First-principles data

Compound & Space group & Theory & Electron density of states mass [m_e] & Effective density of conduction states at 300 K [per cm³] & Distance to the next conduction band [eV] & Hole mass [m_e] & Hole density of states mass [m_e] & Effective density of valence states at 300 K [per cm³] \\
\hline
LaNbRh$_2$Sb$_2$ & Pmn2$_1$ & r²SCAN & 1.2 & 3.4e+19 & 0.00 & 1.6 & 3.1 & 1.4e+20 \\